{"formula": "ZnCd5Te6", "sg": "R3", "xc": "DFT-r2SCAN", "lowest ω_opt(Γ) (< 0 if imaginary) [1/cm]": 29.88}
{"formula": "CdBe4Te5", "sg": "I-4m2", "xc": "DFT-PBEsol", "lowest ω_opt(Γ) (< 0 if imaginary) [1/cm]": 39.68, "relative permittivity ε_r (electronic contribution, averaged over directions)": 7.881, "n_avg (long-wavelength limit, mean over directions)": 2.807}
{"formula": "ordered AlP0.5Sb0.5", "sg": "Pmc21", "case": "+2.4% uniaxial strain along [001]", "xc": "DFT-r2SCAN", "lowest ω_opt(Γ) (< 0 if imaginary) [1/cm]": 60.22}
{"formula": "Al2B2N2SbAs", "sg": "Cm", "case": "on the lattice of Ga2B2N2SbAs", "xc": "DFT-r2SCAN", "lowest ω_opt(Γ) (< 0 if imaginary) [1/cm]": 97.80}
{"formula": "Hf2Zr2CN3", "sg": "Cmmm", "xc": "MACE-MPA-0 (machine-learned potential)", "lowest ω_opt(Γ) (< 0 if imaginary) [1/cm]": 91.95}
{"formula": "FrRbTiCl6", "sg": "F-43m", "xc": "DFT-r2SCAN", "lowest ω_opt(Γ) (< 0 if imaginary) [1/cm]": 43.98, "relative permittivity ε_r (electronic contribution, averaged over directions)": 3.018, "n_avg (long-wavelength limit, mean over directions)": 1.737, "birefringence n_∥ − n_⊥ relative to the optic axis": 0.000}
{"formula": "CuI", "sg": "P-3m1", "xc": "PET-MAD-S 1.6+D3(BJ) (machine-learned potential)", "lowest ω_opt(Γ) (< 0 if imaginary) [1/cm]": 23.59}
{"formula": "In3Sc2Au2Zn", "sg": "P-4m2", "xc": "SevenNet-l3i5 (machine-learned potential)", "lowest ω_opt(Γ) (< 0 if imaginary) [1/cm]": 19.05}
{"formula": "CrSi2", "sg": "Fddd", "xc": "DFT-PBEsol", "lowest ω_opt(Γ) (< 0 if imaginary) [1/cm]": 182.7}
{"formula": "Sc2S3", "sg": "R-3", "xc": "DFT-PBEsol", "lowest ω_opt(Γ) (< 0 if imaginary) [1/cm]": 124.0, "κ_l,avg (300 K) [W/mK]": 5.275, "phonon thermal conductivity perpendicular to the c-axis at 300 K [W/mK]": 5.856, "lattice thermal conductivity κ_L along c at 300 K [W/mK]": 4.114, "κ_l,avg (300 K, no isotope scattering) [W/mK]": 5.288}
{"formula": "ordered In0.25Al0.75P", "sg": "Pmm2", "xc": "DFT-r2SCAN", "lowest ω_opt(Γ) (< 0 if imaginary) [1/cm]": 85.13}
{"formula": "AgRhGeS4", "sg": "Imma", "xc": "DFT-PBEsol", "lowest ω_opt(Γ) (< 0 if imaginary) [1/cm]": 86.22}
{"formula": "BaSr5Si2O10", "sg": "Fmm2", "xc": "DFT-r2SCAN", "lowest ω_opt(Γ) (< 0 if imaginary) [1/cm]": 38.85, "relative permittivity ε_r (electronic contribution, averaged over directions)": 3.303, "n_avg (long-wavelength limit, mean over directions)": 1.817}
{"formula": "Zr2Si", "sg": "I4/mcm", "case": "-1.6% biaxial strain in the (001) plane", "xc": "DFT-r2SCAN", "lowest ω_opt(Γ) (< 0 if imaginary) [1/cm]": 139.8}
{"formula": "SiSSe", "sg": "C2/m", "case": "-3% biaxial strain in the (001) plane", "xc": "r2SCAN+D3(BJ)", "lowest ω_opt(Γ) (< 0 if imaginary) [1/cm]": 64.40}
{"formula": "Mg3Zr2", "sg": "R-3m", "case": "+1% biaxial strain in the (0001) plane", "xc": "DFT-PBEsol", "lowest ω_opt(Γ) (< 0 if imaginary) [1/cm]": 64.65}